We ran r2SCAN+D3(BJ) on a 2D slab of Li2H6PtO6 (P-3) (2L) (remark: doubtful: the cell isn't fully relaxed) and found that its calculated E_gap is 3.3 eV.
We ran MS-B86bl on a neutral Hg vacancy (VHg) (site 2 of 2) in cadmium mercury telluride CdHg3Te4 (P-4m2) (supercell size: 32 atoms, reference: pure elements) (remark: doubtful: it includes the strain energy of another functional's geometry) and found that its formation energy E_f is 1.7 eV.
When CaRhN (P4/mmm) is calculated with PBEsol+DMFT, the max. long-lived d moment (PM state) is 0.076 μ_B, the max. d-shell μ_inst is 1.228 μ_B and the mass enhancement factor is 1.110.
We ran AM05 on Ti6Pt7Al16 intermetallic (Fm-3m) (remark: doubtful: it includes the strain energy of another functional's geometry) and found that its E_f is -0.8 eV atom⁻¹.
When the (11-20) surface of cobalt nickel indium antimonide Co2Ni2InSb (P-6m2) (thickness t = 8.5 Å) is calculated with HSE06 hybrid DFT (remark: not the ground state; doubtful), the WF is 4.5 eV.
When the (1 0 0) surface of TaMo intermetallic (P4/nmm) (thickness t = 4.8 Å) is calculated with vdW-DF3-opt1, the WF is 4.0 eV.
We ran OFR2 on Al2In2PAsSb2 (Amm2) and found that its E_f is -0.3 eV atom⁻¹.
When Sr2AuAg3Al4 intermetallic (C222) is calculated with optB88-vdW, the electronic density of states near the Fermi level (within about 0.4 eV) is 0.476 states/eV per atom.
We ran DFT (PBEsol) on a neutral Rh vacancy (VRh) in Hf3ZrRh2 intermetallic (P4/mmm) (cell size N_atoms = 24) and found that its electronic density of states near the Fermi level (within about 0.4 eV) is 0.874 states/eV per atom.
When Al3Sc6InGa2N12 (P-1) is calculated with rev-vdW-DF2 (remark: doubtful: the cell isn't fully relaxed), the electron effective mass is 0.46 m_0.
We ran DFT-LDA on a neutral Ge-on-C antisite (GeC) in Ge5Si2C (Cmm2) (supercell size: 32 atoms, reference: pure elements) (remark: doubtful: it includes the strain energy of another functional's geometry) and found that its formation energy E_f is -2.4 eV.
We ran DFT-LDA on a (110)-oriented film of Nb2IrPd intermetallic (roughly 8 Å in thickness, outermost Nb sites occupied by Ta) and found that its WF is 4.6 eV.
When the (10-10) surface of Sc4Rh2NiGa intermetallic (R-3m) (thickness t = 3.9 Å) is calculated with PET-OMat-S (machine-learned potential), the specific surface energy is 1.4 J m-2.
When neutral interstitial In (In_i) in Ca2CoIn8 intermetallic (P4/mmm) (cell size N_atoms = 33) is calculated with r2SCAN meta-GGA, the electronic density of states near the Fermi level (within about 0.4 eV) is 0.458 states/eV per atom.
We ran r2SCAN meta-GGA on neutral interstitial N (N_i) in indium gallium aluminum nitride InGa6AlN8 (P3m1) (cell size N_atoms = 48) and found that its calculated maximum bandgap in the neighbourhood of the Fermi energy is 0.307 eV and its calculated occupied-unoccupied gap is 0.307 eV.
When the (1 1 0) surface of YZrCo2 intermetallic (P4/mmm) (thickness t = 4.5 Å) is calculated with HSE12s (remark: doubtful), the electronic density of states near the Fermi level (within about 0.2 eV) is 0.717 states/eV per atom.
We ran r2SCAN meta-GGA on the (1 0 0) surface of La3Zn2Ga intermetallic (Cmmm) (thickness t = 10.5 Å) and found that its ⟨dNN⟩ is 3.162 angstrom, its z_max − z_min of the slab's atomic positions is 8.132 angstrom and its minimum interatomic distance is 3.102 angstrom.
We ran r2SCAN meta-GGA on a (0001)-oriented film of nickel selenide NiSe (roughly 8 Å in thickness, outermost Se sites occupied by Te) and found that its WF is 4.2 eV.
When Ga substituting for Ag in AgAlTe2 (I-42d) (1 in 8) is calculated with MACE-MPA-0 (machine-learned potential), the substitution energy E_sub is 0.9 eV.
When the (0 1 0) surface of imiterite (Ag2HgS2) (P21/c) (thickness t = 3.9 Å) is calculated with DFT (PBEsol), the valence band maximum below the vacuum level is 5.4 eV.
We ran HISS on the (110) surface of Pt5Au (P4/mmm) (5.9 Å film) and found that its WF is 5.7 eV.
When a neutral Y vacancy (VY) in yttrium cobalt germanide YCoGe (P4/nmm) (cell size N_atoms = 24) is calculated with r2SCAN+rVV10, the electronic density of states near the Fermi level (within about 0.4 eV) is 0.721 states/eV per atom.
When a neutral La vacancy (VLa) in CaLaPt4Sn2 intermetallic (P-6m2) (cell size N_atoms = 32) is calculated with DFT (PBEsol), the electronic density of states near the Fermi level (within about 0.4 eV) is 0.478 states/eV per atom.
When Hf3Ti3TeS5Se6 (P3) (two solute atoms far from each other) is calculated with r2SCAN+D3(BJ), the minimum Te–Te separation is 7.096 angstrom.
We ran DFT (PBEsol) on Ag replacing Pt (AgPt) in Ir3Pt intermetallic (C2/m) (1 in every 9 substituted) and found that its substitution energy E_sub is 0.7 eV.
We ran BEEF-vdW on HfNb5Mn4Ru2 intermetallic (I4mm) (two solute atoms far from each other) (remark: doubtful: it includes the strain energy of another functional's geometry) and found that its E_int of the pair (< 0 for attraction) is -0.170 eV.
When Hf replacing Y (HfY) in yttrium nickel boride YNi5B2 (Immm) (1 in every 4 substituted) is calculated with vdW-DF3-opt1, the electronic density of states near the Fermi level (within about 0.4 eV) is 0.515 states/eV per atom.
We ran GAM on ZrW2MoSe8 (Pmm2) and found that its optical reflectivity at a wavelength of 589 nm is 38.56 %, its 589 nm refractive index is 4.088, its imaginary refractive index (589 nm) is 0.853, its 193 nm refractive index is 1.674 and its imaginary refractive index (193 nm) is 2.118.
We ran DFT (PBEsol) on Hf replacing Fe (HfFe) in FePt3 intermetallic (P4/mmm) (1 in every 8 substituted) and found that its electronic density of states near the Fermi level (within about 0.4 eV) is 0.885 states/eV per atom, its spin polarisation near the Fermi level is -3.30 %, its total magnetization of the cell is 4.652 μ_B and its maximum spin magnetic moment on a single atom is 3.332 μ_B.
When a neutral I vacancy (VI) (site 1 of 6) in indium aluminum iodide InAlI4 (P21/m) (supercell size: 24 atoms, reference: pure elements) is calculated with HSE06 hybrid DFT (remark: doubtful: it includes the strain energy of another functional's geometry), the formation energy E_f is 2.4 eV.
We ran r2SCAN+SOC on a neutral Ga vacancy (next to 2 Ga and 10 Sc) in Sc7Ga3N2 (Cmmm) (24-atom cell, from the pure elements) (remark: doubtful: it includes the strain energy of another functional's geometry) and found that its formation energy E_f is 3.0 eV.
We ran HSE06 hybrid DFT on a neutral Sb vacancy (VSb) (next to 2 B) in InB4Sb5 (Cm) (supercell size: 30 atoms, reference: pure elements) (remark: doubtful: it includes the strain energy of another functional's geometry) and found that its formation energy E_f is 0.6 eV.